First-principles data

| Compound | System | Method | Remark | Result |
|---|---|---|---|---|
| Rh(111) with its terrace covered by 1.0 F per nm² | etch step *RhF3 + *F → RhF4(g) (the Rh is an adatom, and takes F from the terrace), 0.99 nm² cell | r2SCAN+rVV10 | r2SCAN+rVV10's magnetism here may be an artefact | TS Bader partial charge on the reacting F atom -0.64 e |
| amorphous-phase ZrF₄ | ligand transfer F* + Hhfac → hfac* + HF, which hands hfac to a top Zr atom (originally bonded to 6 F), 1.39 nm² cell | r2SCAN+rVV10 | one site of one small amorphous model; the saddle may be that of another motion | TS Bader partial charge on the reacting F atom -0.73 e; TS Bader partial charge on the reacting Zr atom 2.87 e; TS Bader partial charge on the reacting H atom 0.77 e; TS Bader partial charge on the reacting O atom -1.21 e |
| hydroxylated wurtzite ZnO(0001) with 5.6 bridging OH per nm² | etch step *Zn + *OH + HF(g) + H2O(g) → *Zn-F + H2O(g) + H2O(g) (HF turning OH into H2O, with H2O as the proton's relay), 1.08 nm² cell | r2SCAN+rVV10 | other bonds change too; the polar slab has an unscreened field; the saddle covers only a later part of the step; charges from the smooth valence density | net atomic charge of the reacting F in the TS from Bader analysis -0.81 e |